vdW-DF-C09 run on KFeO6Br in P312, at 5 GPa (remark: doubtful: the gap is so narrow that the bands may be crossed or inverted) finished: computed band gap = 0.1 eV